{"compound": "α-aluminum oxide", "system": "(Y_Al–La_Al) defect complex, in its lowest form at each charge", "method": "DD-r²SCAN", "remark": "not checked against measurements", "relaxation volume in charge state 0 [Å^3]": 30.1, "slope of the defect formation energy versus biaxial strain in the (001) plane (tensile positive) for charge state 0 [meV/%]": -1117, "rate of change of the formation energy with uniaxial-stress tensile strain along [100], q = 0, lowest value over orientations [meV/%]": -414, "highest slope of formation energy vs. tensile strain among defect orientations, uniaxial stress along [100], charge 0 [meV/%]": -376}
{"compound": "cuprite copper(I) oxide", "system": "(V_O–N_O) defect complex, charge 0, Cs but nearly C2v symmetry", "method": "RPBE at r²SCAN's lattice", "interatomic distance d_N–Cu from the defect N, averaged over 4 adjacent Cu atoms [Å]": 1.804}
{"compound": "α-cristobalite SiO2(101) with 4.9 single silanols per nm²", "system": "C atom (in a molecule with no bond to the surface; bonded to 2 H, N and C; one of 4 alike) of intact adsorbed Zr(NEtMe)4, coverage 0.61 per nm²", "method": "r²SCAN ΔSCF on r²SCAN+rVV10 geometries", "remark": "its lab check passed, but had no case like this; at best metastable, as a reacted form is lower", "binding energy Eb of the carbon 1s level with respect to the vacuum level of the surface without adsorbates (calibrated to one measured line) [eV]": 290.95}
{"compound": "amorphous ternary oxide containing gallium and zinc in a mole ratio of 1 to 1", "system": "O atom (bonded to 2 Ga and 1 Zn; 2.73 Å from the defect) at an O vacancy (charge 0; the missing O was bonded to 2 Ga and 1 Zn; nearest metals Ga at 1.4 Å, Zn at 1.9 Å, Ga at 2.0 Å, Ga at 3.3 Å and Ga at 3.4 Å)", "method": "LAK on r²SCAN geometries", "remark": "such values missed their lab check; a learned potential made the glass", "C_Q(¹⁷O) [MHz]": 3.88}
{"compound": "CH2CH2OH on the (110) surface of molybdenum precovered with 10.7 CO species per nm²", "system": "1.12 nm² cell", "method": "rev-vdW-DF2", "d_min(C–Mo), adsorbate C to surface Mo [Å]": 2.34, "d_min(H–Mo), adsorbate H to surface Mo [Å]": 2.15, "d_min(O–Mo), adsorbate O to surface Mo [Å]": 2.25, "longest intra-adsorbate C-H bond length [Å]": 1.12, "intramolecular C–C bond length of the adsorbed species [Å]": 1.50, "C-O bond length of the adsorbed species [Å]": 1.49}
{"compound": "alpha-quartz germania", "space_group": "P3_121", "system": "F_O, net spin 0 μB at charge +1 and 1 μB at charge 0", "method": "r²SCAN + one-dimensional multiphonon theory with HSE06 coupling", "remark": "one charge is never the lowest (negative U); one vibration describes it poorly; such values missed their lab check badly, and real capture can be far faster", "hole trapping cross-section at 300 K, direct multiphonon mechanism, trap charge 0 before capture [cm²]": 8.7e-20}
{"compound": "amorphous ternary oxide containing indium and zinc in a mole ratio of 5 to 1", "system": "Zn atom (bonded to 4 O at 1.94 to 2.04 Å), defect-free, quenched sample 5", "method": "LAK on r²SCAN geometries", "remark": "such values missed their lab check; a learned potential made the glass; the sign means little, as η is near 1", "⁶⁷Zn quadrupole coupling constant (C_Q) [MHz]": 15.3}
{"compound": "Al8SbAs7", "space_group": "F-43m", "system": "Pb on Al's site, an ordered alloy, on the 16e site with 4 As neighbours at a mean 2.48 Å", "method": "DFT-r2SCAN", "Bader charge of the Pb atom in charge state +1 [e]": 0.62, "Bader charge of the Pb atom in charge state 0 [e]": 0.61, "Bader charge of the Pb atom in charge state -1 [e]": 0.60}
{"compound": "MgO", "space_group": "Fm-3m", "system": "Al on Mg's site next to Ti on Mg's site, charge +1, spin 1, about C2v symmetry, nucleus: Al with 6 O at 1.95 to 1.97 Å, part of the defect, 3.0 Å from the atom with the most spin", "method": "DD-PBE0 on HSE06 geometries", "²⁷Al nuclear quadrupole coupling constant (NQCC) [MHz]": 0.91, "integrated spin magnetization in the atom's Voronoi volume [electrons]": 0.004}
{"compound": "pre-reaction complex of the gas-phase protolysis Hf(NH2)3I + NH3 → Hf(NH2)4 + HI", "system": "singlet", "method": "PBE0-D3(BJ)//ωB97X-D3(BJ)", "remark": "not checked against measurements", "enthalpy change from the free reactants at 298 K [kJ mol⁻¹]": -63.3}
{"compound": "4H-SiC (P63mc) with Te on 0.781% of the C sites (3.8×10²⁰ cm⁻³)", "system": "periodic array of neutral dopants, site beside 4 Si (hexagonal), at the undoped r2SCAN lattice, lowest competing form, moved to the site beside 4 Si (quasi-cubic), site symmetry m", "method": "DFT-r2SCAN", "remark": "not checked against measurements", "energy relative to the preferred form with site symmetry m [eV]": 0.18, "⟨dNN⟩ around Te [Å]": 2.393, "shortest nearest-neighbour bond length at the tellurium atom [Å]": 2.352, "longest Te nearest-neighbor bond length [Å]": 2.505, "shift of Te away from its nominal lattice site [Å]": 0.16}
{"compound": "ligand redistribution SiHCl3(g) + GeH4(g) → SiH2Cl2(g) + GeH3Cl(g)", "method": "ωB97X-D3(BJ)", "d(Si-Cl) for the reacting bond of reactant 1 [Å]": 2.03, "MBO(Si–Cl) for the reacting bond in the first reactant": 1.22, "first reactant's Hirshfeld charge on silicon [e]": 0.35, "length of the reacting Ge–H bond in the second reactant [Å]": 1.53, "Mayer bond order (MBO) of the reactive Ge–H bond in the second reactant": 0.96, "Hirshfeld charge at the Ge center of the second reactant [e]": 0.24}
{"compound": "pre-reaction complex of the gas-phase oxidative addition Mo(C6H6)(CO)2 + SiH2Cl2 → MoH(SiHCl2)(C6H6)(CO)2", "system": "singlet", "method": "PBE0-D3(BJ)//ωB97X-D3(BJ)", "remark": "not checked against measurements", "enthalpy change from the free reactants at 298 K [kJ mol⁻¹]": -79.0}
{"compound": "Si(100)-(2×1):F with one F on each dimer atom", "system": "etch step (*Si)SiF3 + Cl(g) → *Si• + SiClF3(g) (Cl• breaking the last Si-Si back bond; once the site has reacted with 2 F2), 1.18 nm² cell", "method": "HSE06-D3(BJ)//r²SCAN+rVV10 with a ωB97M-V cluster correction", "remark": "r2SCAN+rVV10 missed its lab check on barriers; a barrierless path may exist; its electronic state is in doubt; semilocal DFT tends to lower or remove radicals' barriers; without the halogen atom's spin-orbit coupling", "apparent activation barrier relative to the separated reactants [eV]": 0.31}
{"compound": "rhombohedral LAO", "system": "V_La, net spin 1 μB at charge -2 and 0 μB at charge -3", "method": "DD-r²SCAN", "remark": "such values missed their lab check", "effective vibrational quantum ħΩ at charge -2 along the generalized coordinate Q between charge states -2 and -3 [meV]": 23, "reorganization energy in charge state -3, from the optimized geometry of charge state -2 [eV]": 1.41, "Huang–Rhys factor S for relaxation in charge state -3 from the geometry of charge state -2": 48, "effective vibrational quantum ħΩ at charge -3 along the generalized coordinate Q between charge states -2 and -3 [meV]": 25, "full width at half maximum of the emission band at 0 K for electron capture at charge -2 [eV]": 0.53}
{"compound": "amorphous Ga2O3 (a-Ga2O3)", "system": "O atom (bonded to 3 Ga at 1.83 to 2.16 Å), defect-free, quenched sample 5", "method": "LAK on r²SCAN geometries", "remark": "such values missed their lab check; a learned potential made the glass", "C_Q(¹⁷O) [MHz]": 5.71}